β-Si3N4 in P63/m, neutral N vacancy (site 1 of 2), 28-atom cell / PBEsol (remark: doubtful) / total magnetization of the cell 0.303 μ_B / largest local spin magnetic moment μ<sub>spin</sub> 0.020 μ_B
orthorhombic Li<sub>2</sub>InFeO<sub>4</sub> in F222, Co<sub>Fe</sub> center, substituted fraction x = 1/4 / PBE (remark: doubtful) / total magnetization of the cell 3 μ_B
monoclinic Zn<sub>2</sub>SnGeN<sub>4</sub> in Pc, neutral V<sub>N</sub> center (site 4 of 4), 32 atoms per supercell / r2SCAN (remark: doubtful) / total magnetization of the cell 1 μ_B
monoclinic Mg<sub>4</sub>Zn<sub>3</sub>O<sub>7</sub> in Cm, neutral V<sub>Zn</sub> center (site 3 of 3), 28 atoms per supercell / PBEsol / total magnetization of the cell 2 μ_B / largest local spin magnetic moment μ<sub>spin</sub> 0.244 μ_B
CaMg4O5 in R-3m, P substituting for O (site 2 of 3), 6.67% P / PBEsol / total magnetization of the cell 1 μ_B / largest local spin magnetic moment μ<sub>spin</sub> 0.305 μ_B
rhombohedral ZnSnO<sub>3</sub> in R32, neutral V<sub>Sn</sub> center, 40 atoms per supercell / LDA / total magnetization of the cell 0.000 μ_B / largest local spin magnetic moment μ<sub>spin</sub> 0.000 μ_B
Mg4STe3 in P3m1, neutral H interstitial, 32-atom cell / r2SCAN / total magnetization of the cell 1 μ_B / largest local spin magnetic moment μ<sub>spin</sub> 0.361 μ_B
rhombohedral LaBiO<sub>3</sub> in R3c, Sn<sub>Bi</sub> center, substituted fraction x = 1/6 / PBE / total magnetization of the cell 1 μ_B / largest local spin magnetic moment μ<sub>spin</sub> 0.315 μ_B
trigonal InAl<sub>2</sub>P<sub>3</sub> in P3m1, Pb<sub>Al</sub> center (site 2 of 2), substituted fraction x = 1/8 / PBEsol (remark: doubtful: the moment doesn't fit the electron count, so bands are partly filled on this k-mesh) / total magnetization of the cell 0.555 μ_B / largest local spin magnetic moment μ<sub>spin</sub> 0.069 μ_B
hexagonal Al<sub>2</sub>CO in P-6m2, Sn<sub>Al</sub> center (next to 3 C and 2 O), substituted fraction x = 1/16 / PBEsol (remark: doubtful) / total magnetization of the cell 0.259 μ_B / largest local spin magnetic moment μ<sub>spin</sub> 0.009 μ_B
defect chalcopyrite ZnIn<sub>2</sub>Se<sub>4</sub>, neutral V<sub>In</sub> center (site 1 of 2), 35 atoms per supercell / LDA / total magnetization of the cell 0.988 μ_B / largest local spin magnetic moment μ<sub>spin</sub> 0.413 μ_B
monoclinic BiSbSeTe<sub>2</sub> in Cm, As<sub>Se</sub> center (3-fold site), substituted fraction x = 1/6 / PBE+D3(BJ) (remark: doubtful) / total magnetization of the cell 0.278 μ_B / largest local spin magnetic moment μ<sub>spin</sub> 0.023 μ_B